Simulation summary

| formula | space group | system | functional | remark | result |
|---|---|---|---|---|---|
| V3Mo2 | R-3m | -0.75% uniaxial strain along [0001] | DFT (r2SCAN) | - | lowest zone-center optical phonon frequency (negative if imaginary) 207.2 cm-1 |
| HgLiRbF₆ | P312, trigonal | on the lattice of KLiHgF6 | PET-MAD-S 1.6 (machine-learned potential) | - | lowest zone-center optical phonon frequency (negative if imaginary) 66.81 cm-1 |
| CuCdBa | P6̄m2, hexagonal | - | hybrid DFT (HSE06) | - | lowest zone-center optical phonon frequency (negative if imaginary) 80.68 cm-1 |
| NaZr2BiTe2 | R-3m | at 4.5 GPa | PET-OMAD-S (machine-learned potential) | doubtful: it relaxed to a cell whose proportions differ from the given one's by over 8% | lowest zone-center optical phonon frequency (negative if imaginary) 71.27 cm-1 |
| NbMoCu6 | P4/mmm | - | DFT (PBEsol) | - | lowest zone-center optical phonon frequency (negative if imaginary) 27.76 cm-1; 300 K lattice-scattering resistivity in the basal plane 38.05 uOhm cm; c-axis electron-phonon resistivity at 300 K 34.00 uOhm cm; λ_ep 0.372; electron mean free path λ (300 K) 4.535 nm |
| PdOsP | F4̄3m, cubic | - | DFT (r2SCAN) | - | lowest zone-center optical phonon frequency (negative if imaginary) 216.8 cm-1 |
| K₅RbP₂ | P3m1, trigonal | - | DFT (PBEsol) | - | lowest zone-center optical phonon frequency (negative if imaginary) 51.05 cm-1 |
| Cs2AgCl | Cmcm | - | DFT-LDA | - | lowest zone-center optical phonon frequency (negative if imaginary) 17.18 cm-1 |